Calculated properties

| Crystal | Symmetry | Theory | Result |
|---|---|---|---|
| MgInTiCl₆ | Cc | r²SCAN+U+rVV10 | magnetization M 0.1 μB per atom |
| V₃OI₇ | P3m1 | r²SCAN+U+rVV10 | electron DOS mass mde 5.2 m_0; NC (300 K) 3e+20 per cm³; spacing of the two lowest conduction bands in the spin channel of the CBM 0.00 eV; energy distance to the bottom of the conduction band of opposite spin 1.73 eV; effective hole mass 0.74 m_0; hole DOS mass mdh 1.8 m_0 |
| IrCuZn2 | P4/mmm | r2SCAN meta-GGA | electric field gradient Vzz at Cu 5.85 ×10²¹ V/m²; quadrupole asymmetry parameter for copper 0.00; magnitude of e²qQ/h at the Cu site 31.1 MHz; highest Cu NQR frequency 15.6 MHz; electric field gradient Vzz at Zn 6.31 ×10²¹ V/m²; quadrupole asymmetry parameter for zinc 0.09 |
| SrPt₄Ge₂ | P4₂/mnm | r2SCAN meta-GGA | magnitude of e²qQ/h at the Ge site 24.3 MHz; highest Ge NQR frequency 4.05 MHz |